Task: estimate the r2SCAN+rVV10 result for the band of the antisymmetric N-C stretch of CH3 bonded to N (mixed with the rock of CH3 bonded to N; the lower in wavenumber of 2 such; one mode per cell) at the reacting site after the step SiMe2(NMe2)2 → SiMe2(NMe2)* + NMe2* on bare monoclinic HfO2(-111) (1.3 nm² cell) (remark: the product may have lower forms).
Answer: mean bond distance of the stretching bonds 1.478 Å, Cartesian interatomic force constant along the bond 17.4 eV/Å² and fraction of the band's vibrational character from the assigned motion 60 %

Q: What does r2SCAN give for In diffusion via vacancies in nickel monoaluminide (Pm-3m) (from substitutional In on the Ni sublattice plus an Ni vacancy, the most stable pair having In on an Al site) (remark: this method missed its lab check; an upper bound)?
A: The activation energy for diffusion with a frozen-in vacancy concentration is 2.33 eV.

Q: What does PBEsol on HSE06 geometries give for Hf on Al's site in θ-Al2O3 (C2/m) (charge 0, spin 1/2, on the Al site with 6 O at a mean 1.93 Å, about Cs symmetry, nucleus: Al with 4 O at 1.76 to 1.79 Å, 3.0 Å from the atom with the most spin, mean of 2 alike) (remark: the isotropic part lacks core polarization)?
A: The a_iso(²⁷Al) is 30.8 MHz and the b(²⁷Al) = (A∥ − A_iso)/2 is 5.53 MHz.

Task: estimate the harmonic transition-state theory on RPBE//rev-vdW-DF2 result for the reaction Al(N(CH3)2)3* → Al(N(CH3)2)2* + N(CH3)2* on Al/Sc-terminated Al3Sc(111) precovered with 2.0 (MeCp) per nm² (lateral cell area: 2.03 nm²) (remark: the surface itself rearranges; may be too fast, as any rise to the separated fragments isn't counted).
Answer: log10 of the reactive uptake coefficient at 300 °C, excluding site blocking by the layer -19.8

Q: What does rev-vdW-DF2 give for a 2-atom In cluster on bare wurtzite ZnO(10-10) (unreacted with the surface) (remark: the same calculation in r2SCAN+rVV10 missed its lab check; the heaped form may be barely stable, or a saddle)?
A: The heaped or upright form energy, taken relative to the flat-lying form is 1.06 eV.

Q: What does r2SCAN give for Si on P's site at the Ga core of the perfect 60° dislocation in GaP (F-43m) (Burgers vector 1/2⟨110⟩, line along ⟨110⟩, glide plane (111), core structure: glide set, with a 5/7 ring and a single period, one defect per 15.4 Å of line) (remark: this method missed its lab check in Si; includes the potential of a charged line, which depends on the cell)?
A: The segregation energy to the dislocation with EF at VBM + 0.22 eV, sign chosen so that positive means attraction is 0.74 eV and the segregation energy to the dislocation with EF at VBM + 1.11 eV, sign chosen so that positive means attraction is 0.74 eV.

Q: What does HSE06 give for Mg on B's site in h-BN (P63/mmc) (at the measured lattice, charge +1, spin 1, about C3v symmetry) (remark: such values missed their lab check; not corrected for spin contamination)?
A: The spin-spin contribution to the zero-field splitting D is 2031 MHz and the absolute value of the rhombic ZFS parameter E (spin-spin part) is 0.00 MHz.

Q: What does a mean-field microkinetic model on r2SCAN+rVV10//rev-vdW-DF2 (worse than guessing on published processes) give for Ni thermal ALD on Ni(111) with Ni(CO)4 as the precursor and CH3CH2OH as the co-reactant (doses: 10 Pa for 2 s then 100 Pa for 10 s, with 5 s purges) (remark: this model missed its lab check; the model has no sink for the precursor's carbon, so any that stays limits growth; unlimited, CVD-like growth from an endless supply of gas, with solid C favoured)?
A: The net number of Ni atoms deposited per unit area per cycle at 100 °C is 1.1 atoms/nm², the net number of Ni atoms deposited per unit area per cycle at 200 °C is 840 atoms/nm², the net number of Ni atoms deposited per unit area per cycle at 300 °C is 33000 atoms/nm² and the net number of Ni atoms deposited per unit area per cycle at 400 °C is 160000 atoms/nm².

Task: estimate the r2SCAN-D4//ωB97X-D3(BJ) result for the reactant complex of the gas-phase protolysis Al(CH3CH(CH3)O)(CH3)2 + CH3CH2OH → Al(CH3CH(CH3)O)(CH3CH2O)(CH3) + CH4 (multiplicity: singlet) (remark: not checked against measurements).
Answer: relative enthalpy at 298 K (vs. separated reactants) -89.1 kJ mol⁻¹

Task: estimate the LDA result for rock-salt-structured MgO with 2 Zr-for-Mg substitutions and 2 Mg vacancies among 16 formula units (most stable ordering found, relaxed to zero stress, space group C2/m, pc axes ordered a ≤ b ≤ c, single domain at 0 K, clamped lattice) (remark: not checked against measurements; r2SCAN+rVV10 misses the rise in permittivity seen in real (Be,Mg)O films).
Answer: effective dielectric constant along the c axis over a ±1 MV/cm field range 13.7, field-induced polarization at 1 MV/cm along the c axis 1.13 μC/cm2 and stored energy density at 1 MV/cm along the c axis 0.57 J/cm³

Q: What does ωB97M-V/SMD//B3LYP-D4 give for the SiGe model cluster Si(OH)3-Ge(GeH3)3 at the third transition state of its silicon–germanium bond cleavage by HF in aqueous medium (3 further explicit waters, etchant at 1 mol/L, associative path; at this point: H transfer)?
A: The partial charge on the central Si from IAO population analysis is 2.01 e and the IAO partial charge of the leaving germanium atom is -0.29 e.

Task: estimate the DD-PBE0 on HSE06 geometries result for the Si_Zr–O_i pair in monoclinic zirconia (P21/c) (charge state -1, total spin 1/2, approximate point group C1) (remark: this charge is never the stable one).
Answer: total oxygen spin population 1.01 electrons, total silicon spin population 0.01 electrons and total zirconium spin population -0.02 electrons

Task: estimate the r2SCAN result for He in an interstitial site at the C core of the sessile vacancy-type Frank partial in silicon carbide (P63mc) (4H polytype, b = 1/4[0001], ξ along ⟨11-20⟩, faulted (0001) plane, lowest-energy core among those searched, 12.3 Å line length per defect) (remark: this method missed its lab check in Si; the clean core has a lower form, which was corrected for; the core shifts or is rebuilt, so it depends on the defects' spacing).
Answer: segregation energy to the dislocation with EF at VBM + 0.57 eV, sign chosen so that positive means attraction 0.82 eV and segregation energy to the dislocation with EF at VBM + 1.74 eV, sign chosen so that positive means attraction 0.64 eV

Q: What does HSE06 ΔSCF on r2SCAN+rVV10 geometries give for a Ti atom (in C8H20N2Ti; bonded to 2 N, and to 2 O of the surface) of the adsorbed product of the step O-H* + O-Ti(NEt2)3* → (O)2Ti(NEt2)2* + HNEt2 (earlier: Ti(NEt2)4 binds at O-H and loses NEt2 as HNEt2) on hydroxylated anatase TiO2(001), with 4.7 terminal OH per nm² (coverage 0.78 per nm²) (remark: its lab check passed, but had no case like this; the real surface's full reconstruction is left out; its calibration, in a metal, may not carry over; the product may have lower forms; less sure for a transition metal in a compound)?
A: The Ti 2p3/2 core ionization energy (relative to the vacuum level of the surface with no adsorbate, calibrated using one experimental peak) is 461.93 eV.

Q: What does transition-state theory on PBEsol with r2SCAN+rVV10's prefactor give for an Os monomer on Rh(100) (remark: the same calculation in r2SCAN+rVV10 missed its lab check on barriers)?
A: The single-path hopping rate in the most favourable direction at 25 °C is 4.1e-13 s⁻¹, the single-path hopping rate in the most favourable direction at 100 °C is 3.9e-08 s⁻¹, the single-path hopping rate in the most favourable direction at 250 °C is 0.019 s⁻¹ and the single-path hopping rate in the most favourable direction at 400 °C is 27 s⁻¹.

Q: What does r2SCAN+rVV10 give for the reaction O-Pd(acac)* + HCOOH → O-Pd(O2CH)* + Hacac (co-reactant's ligand exchange; following O-H* + Pd(acac)2 → O-Pd(acac)* + Hacac; the grafted Pd is bonded to one O and one OH of the surface) on OH-terminated α-cristobalite SiO2(101) with 4.9 OH nm⁻² as single silanols (lateral cell size 1.63 nm²)?
A: The saddle-point distance R(H···O) of the bond formed in the reaction is 1.12 Å, the saddle-point distance R(Pd···O) of the bond formed in the reaction is 2.02 Å, the saddle-point distance R(O···H) of the bond broken in the reaction is 1.29 Å, the interatomic Pd-O distance at the TS for the shorter of two bonds that break is 2.02 Å and the interatomic Pd-O distance at the TS for the longer of two bonds that break is 2.57 Å.

Q: What does CCSD(T)//ωB97X-D3(BJ) give for gaseous ZnMe(SiMe3) (name: methyl(trimethylsilyl)zinc) (remark: not checked against measurements; the ion is at best metastable)?
A: The EA (adiabatic) is -0.25 eV and the E(neutral) − E(anion) at the anion's equilibrium geometry is 0.28 eV.

Q: What does HISS give for the point defect Cl_Te in zinc telluride (total magnetization (μB): 1 for q = 0, 0 for q = -1) (remark: one charge is never the lowest (negative U); from an extrapolated curve; such values missed their lab check)?
A: The lattice relaxation energy in charge state -1, starting from the relaxed structure of charge state 0 is 1.67 eV.

Task: estimate the HSE06 on r2SCAN geometries result for an O atom (neighbours Ga at 1.86 Å (which has 4 O), Zn at 2.06 Å (3 O), Zn at 2.09 Å (4 O), In at 2.20 Å (4 O); 6.91 Å from the defect) at an O vacancy (charge +1; the missing O was bonded to 1 In, 1 Ga and 2 Zn; nearest metals Ga at 2.0 Å, In at 2.1 Å, Zn at 2.7 Å, Zn at 2.8 Å and In at 3.3 Å) in low-density a-InGaZnO4 model with ρ = 4.75 g·cm⁻³ (remark: a learned potential made the glass; this form is never the stable one in HSE06).
Answer: s-channel spin population in the atom's projector augmented-wave sphere 0.009 electrons and p component of the local spin magnetization in the PAW sphere 0.048 electrons

Q: What does LAK on r2SCAN geometries give for the F-43m AlP host with carbon incorporated at 1.56% of the aluminum lattice positions (3.8×10²⁰ cm⁻³) (periodic charge-neutral doping, pristine r2SCAN lattice constants, SOC not included) (remark: not checked against measurements)?
A: The conduction electron group velocity as a fraction of the undoped band's at the filling level for one electron per dopant atom, corrected for folding by the dopant superlattice is 0.88, the unfolded CB spectral weight at EF assuming 1 e⁻ per dopant is 80 %, the C character of the conduction band at the Fermi level corresponding to one electron per dopant is 5.8 % and the projected weight of the undoped conduction band on the atom to be replaced, at the level one electron per dopant would reach is 0.8 %.

Q: What does LDA on r2SCAN+rVV10 geometries give for a free-standing (-111) slab of monoclinic (P21/c) ZrO2 with 6 cation layers (bare, Sn_Zr doping, 1 per 44 Å² cell, dopants in the first subsurface cation layer) (remark: not checked against measurements)?
A: The solution energy (taking up rutile SnO2 and giving off monoclinic ZrO2) is 0.440 eV per Sn and the change in E_vac(dopant side) − E_vac(far side) due to doping is -0.01 eV.

Q: What does r2SCAN+rVV10 give for Re_4/MgO(100) (clean surface) (putative global minimum, unreacted with the surface) (remark: this method missed its lab check; the program warned about an electronic state)?
A: The detachment energy of one atom to an isolated adatom is 4.91 eV.

Task: estimate the HSE06-D3(BJ)//r2SCAN+rVV10 result for the reaction Ga* + 3 F* + C2H6(g) → GaF2(C2H5)(g) + HF(g) at the added Ga atom (originally bonded to 6 F) on GaF3(01-12) with a single extra GaF3 formula unit (A = 2.01 nm² per surface cell) (remark: r2SCAN+rVV10 missed its lab check on which materials etch).
Answer: total reaction energy per atom removed 2.99 eV

Task: estimate the RPBE ΔSCF on r2SCAN+rVV10 geometries result for a surface Al atom (bonded to 9 Al, and to Mo of the adsorbate; 0.1 Å below the adsorbate-free surface's top heavy atom) beside intact adsorbed MoCl5 on bare Al(111) surface (surface coverage 0.91 nm⁻²) (remark: its lab check passed, but had no case like this; may be in another magnetic state).
Answer: Al 2p3/2 core-level binding energy relative to EF (calibrated against one experimental peak) 71.44 eV and ΔEB(Al 2p3/2) relative to the substrate line -1.20 eV